{"compound": "Nb2TiB6", "space_group": "R-3m, rhombohedral", "method": "PET-OMAD-S (machine-learned potential)", "bulk modulus K [GPa]": 237}
{"compound": "AlNb2Sc", "space_group": "P4/mmm, tetragonal", "method": "PET-OMat-S (machine-learned potential)", "bulk modulus K [GPa]": 116}
{"compound": "LaSeS", "space_group": "Cm, monoclinic", "method": "PET-OMat-S (machine-learned potential)", "bulk modulus K [GPa]": 43}
{"compound": "Ta2W2Nb", "space_group": "C2/m", "method": "PET-MAD-S 1.6 (machine-learned potential)", "bulk modulus K [GPa]": 164}
{"compound": "CaPd2P4", "space_group": "I4/mmm", "method": "PET-OMat-S (machine-learned potential)", "bulk modulus K [GPa]": 96}
{"compound": "Mo4VNb", "space_group": "Cmmm, orthorhombic", "method": "SevenNet-l3i5 (machine-learned potential)", "bulk modulus K [GPa]": 230}
{"compound": "GaAgCa2", "space_group": "Fm-3m, cubic", "method": "SevenNet-0 (machine-learned potential)", "bulk modulus K [GPa]": 39}
{"compound": "Sr2CuIrIn4", "space_group": "Amm2", "method": "GGA-PBEsol", "bulk modulus K [GPa]": 56}
{"compound": "MgRh2Li", "space_group": "Fm-3m, cubic", "method": "GAM", "bulk modulus K [GPa]": 87}
{"compound": "Ag2BaSiSe4", "space_group": "I222, orthorhombic", "method": "GGA-PBEsol", "bulk modulus K [GPa]": 41}
{"compound": "LiRbTe", "space_group": "P-6m2, hexagonal", "method": "PET-OMat-S+D3(BJ) (machine-learned potential)", "bulk modulus K [GPa]": 19}
{"compound": "Sr3Zn2O5", "space_group": "Immm", "method": "GGA-PBEsol", "bulk modulus K [GPa]": 104}
{"compound": "Hg2Cd2SSe2Te", "space_group": "Amm2, orthorhombic", "method": "Stillinger-Weber (force field)", "bulk modulus K [GPa]": 52}
{"compound": "ZrCu2Na2Te4", "space_group": "C2/m, monoclinic", "method": "SevenNet-0 (machine-learned potential)", "bulk modulus K [GPa]": 33}
{"compound": "MgAgLiSiSe3Te", "space_group": "P1, triclinic", "method": "GGA-PBEsol", "bulk modulus K [GPa]": 42}
{"compound": "MoHfSe3Te", "space_group": "P3m1, trigonal", "method": "rev-vdW-DF2", "bulk modulus K [GPa]": 42}
{"compound": "BeCa3N2O", "space_group": "P4/mmm, tetragonal", "method": "PET-OMAD-S (machine-learned potential)", "bulk modulus K [GPa]": 95}
{"compound": "Cu2LuLaO4", "space_group": "P-3m1, trigonal", "method": "SevenNet-l3i5+D3(BJ) (machine-learned potential)", "bulk modulus K [GPa]": 108}
{"compound": "RhZn2Al6", "space_group": "P-62m", "method": "HSE06 hybrid DFT", "bulk modulus K [GPa]": 90}
{"compound": "NaK2RbBr4", "space_group": "P2/m, monoclinic", "method": "HSE06 hybrid DFT", "bulk modulus K [GPa]": 15}
{"compound": "PtPdSi2", "space_group": "Pmc21, orthorhombic", "method": "PET-OMat-S (machine-learned potential)", "bulk modulus K [GPa]": 159}
{"compound": "Ag5Ni2", "space_group": "C2/m, monoclinic", "method": "PET-OMat-S (machine-learned potential)", "bulk modulus K [GPa]": 107}
{"compound": "PbTi2Zr2P", "space_group": "I4mm, tetragonal", "method": "MACE-MPA-0 (machine-learned potential)", "bulk modulus K [GPa]": 136}
{"compound": "HfTaZn", "space_group": "Fmmm", "method": "MACE-MPA-0 (machine-learned potential)", "bulk modulus K [GPa]": 134}
{"compound": "CuSnAl", "space_group": "Ima2, orthorhombic", "method": "HSE06 hybrid DFT", "bulk modulus K [GPa]": 82}
{"compound": "NbGaF6", "space_group": "P312", "method": "r2SCAN meta-GGA", "remark": "doubtful: it relaxed to a cell whose proportions differ from the given one's by over 8%", "bulk modulus K [GPa]": 12}
{"compound": "AlGa4Sb5", "space_group": "Imm2, orthorhombic", "method": "GGA-PBEsol", "bulk modulus K [GPa]": 52}
{"compound": "RhSrF6", "space_group": "R-3, rhombohedral", "method": "HSE06 hybrid DFT", "remark": "doubtful: it relaxed to a cell whose proportions differ from the given one's by over 8%", "bulk modulus K [GPa]": 6}
{"compound": "MoNbHf", "space_group": "Imma, orthorhombic", "method": "GGA-PBEsol", "bulk modulus K [GPa]": 182}
{"compound": "ZnCd3SeTe3", "space_group": "Cm, monoclinic", "method": "r2SCAN meta-GGA", "bulk modulus K [GPa]": 44}
{"compound": "PdPtCa2", "space_group": "P4/mmm, tetragonal", "method": "HSE06 hybrid DFT", "bulk modulus K [GPa]": 64}
{"compound": "Li2RbSbBr6", "space_group": "R-3, rhombohedral", "method": "vdW-DF-cx", "bulk modulus K [GPa]": 16}